When the initial uptake of bis(ethylcyclopentadienyl)ruthenium after the inhibitor aniline (100 Pa; a full layer wherever it stays) on bare Ru(0001) versus 4H-SiC(0001), with one H on each top Si atom (P_prec = 10 Pa) is calculated with transition-state theory on rev-vdW-DF2//r²SCAN+rVV10 (no better than guessing on published processes) (remark: this method missed its lab check on sticking probabilities; first steps on ideal surfaces, not a film's selectivity; this approach missed its lab check on selectivity; uptake on H-terminated SiC is rough; uptake on Ru(0001) may be too high), the log10 of the uptake rate on Ru(0001) over that on H-terminated SiC (150 °C) is 37.3, the log10 of the uptake rate on Ru(0001) over that on H-terminated SiC (250 °C) is 31.0 and the log10 of the uptake rate on Ru(0001) over that on H-terminated SiC (350 °C) is 26.5.